monoclinic Mo16 O48 Sc1 Y15 (010) surface (Cm) by r2SCAN+U => ionization potential 3.17 eV